Calculated properties

According to r2SCAN+rVV10, NF3 adsorbate on Si(111) with a complete Si–CH3 termination layer (coverage 0.87 per nm², intact) (remark: not checked against measurements) has an adsorption energy, negative when adsorption is favourable of -0.15 eV.